Computed values

PET-OMAD-S (machine-learned potential) gives LaAgPbSb (P4/nmm) (+3% biaxial strain in the (110) plane) an atomic volume of 27 A^3/atom.
PET-OMat-S (machine-learned potential) gives MgZn2Se3 (Imm2) (+4.5% uniaxial strain along [001]) an atomic volume of 25 A^3/atom.
rigid-ion Morse (force field) gives MgSnO3 (R3c) (-1% uniaxial strain along [0001]) an energy relative to the unstrained structure of 0.796 meV per atom and an applied uniaxial stress (σ > 0 for tension) of -2.281 GPa.
HSE06@PBE gives ordered BiSbSe<sub>1.5</sub>S<sub>0.5</sub>Te (Pm, #6) ([100]–[010] shear strain: +2.25%) a theoretical band gap E<sub>g</sub> of 0.9 eV.
PBE+D3(BJ) gives ordered In<sub>0.5</sub>Al<sub>0.5</sub>Sb (P3m1, #156) an atomic volume of 32 A^3/atom.
PBE+U gives Mn<sub>2</sub>GdBaO<sub>5</sub> (P4/mmm, #123) an atomic volume of 14 A^3/atom.
PBE+D3(BJ) gives antifluorite SnK<sub>2</sub>Cl<sub>6</sub> a theoretical band gap E<sub>g</sub> of 2.4 eV.
LDA predicts that Zr<sub>2</sub>Hf<sub>2</sub>C<sub>3</sub>As (R-3m, #166) has a density of states within about 0.2 eV of the Fermi energy of 0.203 states/eV per atom.